{"compound": "Si", "system": "Osᵢ center, charge 0, spin 1, about Td symmetry, nucleus: Si with 4 Si at 2.35 to 2.36 Å, 4.51 Å from the atom with the most spin, mean of 12 alike", "method": "PBEsol on HSE06 geometries", "net spin within the atom's Voronoi cell [electrons]": 0.016}